DFT results

InGaZnO$_4$ quenched into the amorphous state at 3 K ps⁻¹, H atom (neighbours Ga at 1.67 Å (which has 3 O), Zn at 1.97 Å (3 O), In at 2.27 Å (4 O); nearest O at 2.70 and 2.80 Å) at an O vacancy holding two H (charge +2; as one H on metal and a hydroxyl; the missing O was bonded to 2 In, 1 Ga and 1 Zn; nearest metals Ga at 1.9 Å, Zn at 2.1 Å, In at 2.3 Å, In at 2.5 Å and Zn at 3.3 Å) | HSE06 on r2SCAN geometries (remark: such values missed their lab check, which had only other elements; a learned potential made the glass) | electric quadrupole coupling constant C_Q of the ²H nucleus: 0.052 MHz | EFG asymmetry parameter η: 0.36